Calculated properties

When Au1 Cu1 Si2 Y2 in #187 is calculated with SOGGA, the electronic DOS in a window of about ±0.4 eV centered on the Fermi energy is 0.458 states/eV per atom. We ran HSE06+D3(BJ) on Mo1 S2 Te2 W1 in #11 and found that its electronic DOS in a window of about ±0.4 eV centered on the Fermi energy is 0.204 states/eV per atom. We ran BEEF-vdW on Ni_Si in Pd5 Sc1 Si1 in #123 (1-in-4 replacement) and found that its electronic DOS in a window of about ±0.4 eV centered on the Fermi energy is 0.516 states/eV per atom, its spin polarization ratio near the Fermi energy is -14.93 %, its total magnetization of the cell is 0.845 μB and its largest local magnetic moment (spin contribution) is 0.599 μB. We ran r2SCAN+SOC on Sb_Ti in NiAs-type TiS (1-in-18 replacement) and found that its electronic DOS in a window of about ±0.4 eV centered on the Fermi energy is 0.617 states/eV per atom. When Au_Zn in Ba3 Pd4 Zn4 in #121 (1-in-12 replacement) is calculated with r²SCAN, the electronic DOS in a window of about ±0.4 eV centered on the Fermi energy is 0.525 states/eV per atom. We ran r²SCAN on Pd_Pt in Ge1 Ir1 Pt1 in #216 (1-in-8 replacement) and found that its electronic DOS in a window of about ±0.4 eV centered on the Fermi energy is 0.331 states/eV per atom. We ran SG4 on Hf_Sc (12-fold site) in Sb2 Sc6 Zn1 in #189 (doped with 8.33% hafnium) and found that its electronic DOS in a window of about ±0.4 eV centered on the Fermi energy is 1.255 states/eV per atom. When Br_Se (4-fold site) in Al1 Se8 W4 in #216 (1-in-16 replacement) is calculated with HISS (remark: doubtful: the cells may differ in a second way, such as a distortion that only some of them made, so their differences needn't come from the stated change), the electronic DOS in a window of about ±0.4 eV centered on the Fermi energy is 0.233 states/eV per atom. When Hf2Pd2Te7Cl in Cm (far pair) is calculated with HSE06, the electronic DOS in a window of about ±0.4 eV centered on the Fermi energy is 0.277 states/eV per atom. We ran r²SCAN on Ca_Ru in rutile-type RuO2 (1-in-8 replacement) and found that its electronic DOS in a window of about ±0.4 eV centered on the Fermi energy is 0.564 states/eV per atom. When Cr_Sb (3-fold site) in As1 S2 Sb2 in #12 (1-in-12 replacement) is calculated with rVV10 (remark: doubtful: the average over energy may be far from the value at the Fermi level itself, and can even change the other way), the electronic DOS in a window of about ±0.4 eV centered on the Fermi energy is 0.082 states/eV per atom and the spin polarization ratio near the Fermi energy is 24.07 %. When Au_Ru in Ga4 Ir2 Ru1 Sr1 in #166 (1-in-4 replacement) is calculated with r2SCAN-L, the electronic DOS in a window of about ±0.4 eV centered on the Fermi energy is 0.378 states/eV per atom. When Hf_Y (next to 4 Al and 4 Zn) in Al3 Y4 Zn1 in #123 (doped with 6.25% hafnium) is calculated with r²SCAN, the electronic DOS in a window of about ±0.4 eV centered on the Fermi energy is 0.559 states/eV per atom. When P_As in As1 Ni1 Ti2 in #2 (1-in-8 replacement) is calculated with HSE03, the electronic DOS in a window of about ±0.4 eV centered on the Fermi energy is 0.591 states/eV per atom. We ran HSE06 on Zr5Ge3N in P63/mcm and found that its electronic DOS in a window of about ±0.4 eV centered on the Fermi energy is 0.346 states/eV per atom. We ran PBEsol on Co2 Cu1 Ni3 in #123 and found that its electronic DOS in a window of about ±0.4 eV centered on the Fermi energy is 1.049 states/eV per atom, its spin polarization ratio near the Fermi energy is -61.17 %, its largest local magnetic moment (spin contribution) is 1.650 μB, its E_MAE (easy axis > 0) is 0.017 meV/atom, its magnetocrystalline anisotropy energy per unit volume (positive values favor an easy axis) is 0.262 MJ/m³ and its μ_orb of the most magnetic element is 0.075 μB.